DFT results

[r2SCAN+rVV10] ThPSe (P4/nmm, #129), (0 0 1) slab: E_surf = 0.53 J m⁻²
[PBE] AuBaSi (P63/mmc, #194), (10-13) slab: E_surf = 0.67 J m⁻²
[r2SCAN+rVV10] AuLiO2 (I4122, #98), (1 1 0) slab (remark: perhaps lowered by a distortion): E_surf = 1.66 J m⁻²
[r2SCAN+rVV10] PdHf2 (I4/mmm, #139), (0 0 1) slab: E_surf = 2.06 J m⁻²
[r2SCAN] CuZnS2 (P-4m2), (102) surface: E_surf = 0.64 J m⁻²
[PBE] δ-Ni3Nb, (0 0 1) slab, spin-unpolarized: E_surf = 2.08 J m⁻²
[r2SCAN+rVV10] PaTe (Pm-3m, #221), (1 1 0) slab: E_surf = 1.19 J m⁻²
[r2SCAN] hR24-WB3, (10-11) slab: E_surf = 2.89 J m⁻²
[r2SCAN+D4] Mo3O2S6 (P321, #150), (0001) slab: E_surf = 0.10 J m⁻²
[PBE] In3Lu (Pm-3m, #221), (1 0 0) slab: E_surf = 0.75 J m⁻²
[r2SCAN] Bi2GeTe4 (R-3m), (0001) surface: E_surf = 0.04 J m⁻²
[r2SCAN+rVV10] MgAg3CsTe3 (Pmm2, #25), (1 0 2) slab: E_surf = 0.34 J m⁻²
[r2SCAN] Al3CoO6 (P2, #3), (1 1 -1) slab, spin-unpolarized: E_surf = 1.93 J m⁻²
[PBE] SrNb2CN2 (P-3m1), (0001) surface: E_surf = 1.10 J m⁻²
[r2SCAN] AlLaSi3 (I4mm, #107), (1 0 0) slab: E_surf = 0.58 J m⁻²
[r2SCAN] Pb2Mg2Ba (I4/mmm, #139), (1 1 2) slab: E_surf = 0.57 J m⁻²
[PBE] Ni2P (Fm-3m, #225), (1 1 1) slab, spin-unpolarized: E_surf = 1.11 J m⁻²
[PBE] CsPt2Zn (Cmmm), (001) surface: E_surf = 0.28 J m⁻²
[r2SCAN] KRhIn3 (Pm-3m), (210) surface: E_surf = 0.66 J m⁻²
[r2SCAN] NiLaSi2 (Cmcm, #63), (1 1 1) slab, spin-unpolarized: E_surf = 1.37 J m⁻²
[r2SCAN] OsThSi3 (I4mm, #107), (1 1 2) slab: E_surf = 1.60 J m⁻²
[r2SCAN+rVV10] CrBaO4 (I-42m, #121), (1 1 0) slab, spin-unpolarized: E_surf = 0.35 J m⁻²
[r2SCAN+rVV10] zinc blende ZnS, (1 1 0) slab: E_surf = 0.69 J m⁻²
[r2SCAN] Mo3Nb2Si2N8 (P-6m2, #187), (0001) slab: E_surf = 0.01 J m⁻²